First-principles data

Formula & Space group & Case & Theory & Remark & Result \\
\hline
single Mn impurity in OSG (SiCOH) with a CH3/Si ratio of 1 & - & q = +1, EF = Eg/2 above the VBM, average of the lowest-energy sites of all cells & r²SCAN & not checked against measurements; the glass is a bond-switching model & incorporation energy with respect to bulk Mn 2.40 eV; solution energy relative to an isolated Mn atom -0.83 eV \\
Mo3Al & Pm-3n & indium substituting for molybdenum (In_{Mo}) & optB86b-vdW on r2SCAN geometries & not checked against measurements & solution energy of In relative to bulk In and bulk Mo 2.40 eV \\
a-SiO2 with one OH per six Si and one extra Ni atom & - & q = +2, EF = Eg/2 above the VBM, average of the lowest-energy sites of all cells & PBEsol on r2SCAN geometries & not checked against measurements; the glass is a bond-switching model & incorporation energy with respect to bulk Ni 4.39 eV; solution energy relative to an isolated Ni atom -1.07 eV \\
copper dialuminide & I4/mcm & yttrium substituting for copper (Y_{Cu}), chemical potentials bounded by the elemental phases or spontaneous vacancy formation, competing compounds not considered & PBEsol on r2SCAN geometries & not checked against measurements & heat of solution of bulk yttrium at the Cu-rich limit 2.41 eV; heat of solution of bulk yttrium at the Al-rich limit 1.88 eV \\
Ta2AlC & P63/mmc & rhenium substituting for aluminum (Re_{Al}) & RPBE on r2SCAN geometries & not checked against measurements & solution energy of Re relative to bulk Re and bulk Al 1.17 eV \\
titanium nitride (TiN) & Fm3̄m & substitutional K on the Ti site & r²SCAN & not checked against measurements & solution energy of K relative to bulk K and bulk Ti 6.87 eV \\
MoSi2 & I4/mmm & interstitial B, most stable site, B next to 4 Si and 4 Mo, B taken from B2H6 with release of H2 & RPBE on rescaled r2SCAN geometries & not checked against measurements & heat of solution without zero-point correction 2.18 eV; E_sol incl. r2SCAN ZPE 1.87 eV \\
one additional Rh atom in an amorphous SiOₓ network with x = 1.75 & - & q = +3, EF = Eg/2 above the VBM, average of the lowest-energy sites of all cells & r2SCAN+rVV10 on r2SCAN geometries & not checked against measurements; the glass is a bond-switching model; charge or spin leaves the guest in some cells; an electronic state is unsure & incorporation energy with respect to bulk Rh 9.38 eV; solution energy relative to an isolated Rh atom 3.59 eV \\
vanadium aluminium carbide & P63/mmc & interstitial silver (Ag_{i}) & RPBE on r2SCAN geometries & not checked against measurements & E_sol(Ag) vs. bulk Ag 3.76 eV \\
added Zn atom in a-GeO2 & - & for q = 0, averaged over cells with only the lowest-energy site of each counted & DD-PBE0 on r2SCAN geometries & not checked against measurements; a learned potential made the glass & solution energy relative to an isolated Zn atom -1.50 eV \\
molybdenum mononitride & Pnma & vanadium substituting for molybdenum & PBEsol on r2SCAN geometries & not checked against measurements; the perfect host can distort, which makes this less sure & solution energy of V relative to bulk V and bulk Mo -1.25 eV \\
Ni2Si & Pnma & P trapped at a vacancy of Ni, the lowest of the inequivalent Ni sites, P next to 8 Ni, one Si atom moved from its own site to a site of Ni, including the vacancy's formation, P taken from PH3 with release of H2, removed Ni referred to the pure element & r²SCAN & not checked against measurements & heat of solution without zero-point correction 2.05 eV; ZPE-corrected solution energy 1.88 eV \\
zirconium & P63/mmc & substitutional magnesium (Mg_{Zr}) & optB86b-vdW on r2SCAN geometries & not checked against measurements & E_sol(Mg) vs. bulk Mg 0.13 eV \\
niobium diboride & P6/mmm & manganese substituting for niobium (Mn_{Nb}) & r²SCAN & not checked against measurements; the ideal crystal is unstable in this method & solution energy of Mn relative to bulk Mn and bulk Nb 1.14 eV \\
niobium disilicide & P6222 & magnesium substituting for silicon (Mg_{Si}), chemical potentials bounded by the elemental phases or spontaneous vacancy formation, competing compounds not considered & RPBE on r2SCAN geometries & not checked against measurements & heat of solution of bulk magnesium at the Nb-rich limit 0.59 eV; heat of solution of bulk magnesium at the Si-rich limit 1.38 eV \\
vanadium(III) nitride & P-6m2 & interstitial niobium (Nb_{i}) & RPBE on r2SCAN geometries & not checked against measurements; it pushes an atom of V off its site & E_sol(Nb) vs. bulk Nb 9.25 eV \\
RuO2 & P42/mnm & S trapped at a vacancy of Ru, S next to 3 O, including the vacancy's formation, S taken from H2S with release of H2, removed Ru referred to the pure element & PBEsol on rescaled r2SCAN geometries & not checked against measurements; run without spin, though r2SCAN would give the crystal moments & heat of solution without zero-point correction 2.49 eV; E_sol incl. r2SCAN ZPE 2.45 eV \\
titanium disilicide & Cmcm & interstitial gold (Au_{i}) & PBEsol on r2SCAN geometries & not checked against measurements & E_sol(Au) vs. bulk Au 3.97 eV \\
added Rh atom in a-Ge2As3Se5 & - & q = +1, EF = Eg/2 above the VBM, average of the lowest-energy sites of all cells & PBEsol on r2SCAN geometries & not checked against measurements; a learned potential made the glass; the guest binds to a flaw of the glass in some cells & incorporation energy with respect to bulk Rh -0.22 eV; solution energy relative to an isolated Rh atom -6.89 eV \\
molybdenum hemicarbide & Pbcn & lanthanum substituting for molybdenum (La_{Mo}) & r²SCAN & not checked against measurements & solution energy of La relative to bulk La and bulk Mo 3.20 eV \\
trimolybdenum silicide & Pm-3n & manganese substituting for molybdenum (Mn_{Mo}), chemical potentials bounded by the elemental phases or spontaneous vacancy formation, competing compounds not considered & r²SCAN & not checked against measurements & heat of solution of bulk manganese at the Mo-rich limit 0.59 eV; heat of solution of bulk manganese at the Si-rich limit 0.15 eV \\
rhodium monosilicide & Pnma & manganese substituting for rhodium (Mn_{Rh}) & PBEsol on r2SCAN geometries & not checked against measurements & solution energy of Mn relative to bulk Mn and bulk Rh 1.36 eV \\
columbium carbide & Fm-3m & tantalum substituting for niobium (Ta_{Nb}) & optB86b-vdW on r2SCAN geometries & not checked against measurements & solution energy of Ta relative to bulk Ta and bulk Nb -0.12 eV \\
extra germanium atom in sp² amorphous BN & - & q = +1, EF = Eg/2 above the VBM, average of the lowest-energy sites of all cells & r2SCAN+rVV10 on r2SCAN geometries & not checked against measurements; the glass is a bond-switching model; the guest binds to a flaw of the glass in some cells; the glass settled further in some cells & incorporation energy with respect to bulk Ge 0.73 eV; solution energy relative to an isolated Ge atom -3.33 eV \\